Simulation summary

- LaMgGeSi (#141): DFT-r2SCAN absorption of a small sphere in water (400 to 700 nm) 13 μm²/μm³, absorption of a small sphere in water (700 to 1350 nm) 5.9 μm²/μm³
- V4Cr3Fe (#123): DFT-r2SCAN mean Bader charge (V) 0.55 e, mean Bader charge (Cr) -0.39 e, mean Bader charge (Fe) -1.04 e
- C22H28MnN6O10S2 (#2): r2SCAN+rVV10 magnetisation 0.088 T
- AgCu2AsTe4 (I-42m): r2SCAN+rVV10 interband ε2 (3 eV) 8.4, interband ε2 (5 eV) 7.5
- RbAgCdS2 (Cmme): r2SCAN+rVV10 energy of formation -0.81 eV per atom
- Zr2V12P7 (#174): DFT-r2SCAN computed band gap 0.00 eV
- LiAg2CeCl8 (#10): r2SCAN+rVV10 nearest neighbours (Ag–Cl) 2.50 Å, nearest neighbours (Li–Cl) 2.56 Å, nearest neighbours (Ce–Cl) 2.60 Å
- CsPu2F6 (C2/m): DFT-HSE06 computed least direct gap 0.47 eV
- Y2RuSn (#123): DFT-r2SCAN states at the Fermi level 0.38 per eV per atom
- Hf3VS8 (#12): r2SCAN+rVV10 net moment 0.08 μB per atom
- Sc2CBi (#194): DFT-r2SCAN colour CIELAB (L*) 76, colour CIELAB (a*) -1, colour CIELAB (b*) 2, colour CIELAB (C*) 2
- Cd2Pt3O8 (#166): DFT-r2SCAN electrons per atom (filled shells, Cd 4d) 9.9, band centre from the valence band top (filled shells, Cd 4d) -6.85 eV, electrons per atom (filled shells, Pt 5d) 7.6, band centre from the valence band top (filled shells, Pt 5d) -3.57 eV, electrons per atom (filled shells, O 2p) 5.0, band centre from the valence band top (filled shells, O 2p) -3.74 eV
- BiPtScO6 (P42nm): DFT-HSE06 computed band gap 1.42 eV
- Rb2Ag(BF4)F2 (P1): r2SCAN + spin-orbit coupling valence spin splitting 3 meV, conduction spin splitting 0.00 meV
- SrGa2SiO6 (C2/c): DFT-r2SCAN field gradient Vzz (Sr) -8.93 ×10²¹ V/m², field gradient's asymmetry (Sr) 0.81, quadrupole coupling size (Sr) 65.8 MHz, highest NQR line (Sr) 10.4 MHz, field gradient Vzz (Ga) -8.75 ×10²¹ V/m², field gradient's asymmetry (Ga) 0.79
- Mg6Cu2Al (#71): DFT-r2SCAN states at the Fermi level per eV per atom of its element (Cu 3d) 0.049, states at the Fermi level per eV per atom of its element (Al 3p) 0.47